{"formula": "RhCo3Ag3Cu", "sg": "P-4m2", "xc": "PBEsol", "calculated VBM–CBM gap [eV]": 0.00}
{"formula": "GaAlNSb", "sg": "P3m1", "xc": "HSE03", "calculated VBM–CBM gap [eV]": 0.00}
{"formula": "NaBaAgGeS4", "sg": "I-4", "case": "on the lattice of NaBaAgSnS4", "xc": "PBEsol", "calculated VBM–CBM gap [eV]": 1.44}
{"formula": "HfRh", "sg": "P4/mmm", "case": "on the lattice of TaRh", "xc": "r2SCAN", "calculated VBM–CBM gap [eV]": 0.00, "experimental value": "unstrained HfRh (phase not stated): band gap = 0 eV (a metal, no gap)"}
{"formula": "Mg5SnSTeSe4", "sg": "Cm", "xc": "HSE06", "calculated VBM–CBM gap [eV]": 1.40}
{"formula": "Mn3Sn2Se2", "sg": "R-3m", "xc": "GAM", "calculated VBM–CBM gap [eV]": 0.00}
{"formula": "ZnInGeN3", "sg": "Cc", "xc": "vdW-DF-cx", "calculated VBM–CBM gap [eV]": 1.06}
{"formula": "B2 RhIn", "case": "(110) in-plane biaxial strain of +1%", "xc": "r2SCAN+rVV10", "calculated VBM–CBM gap [eV]": 0.00}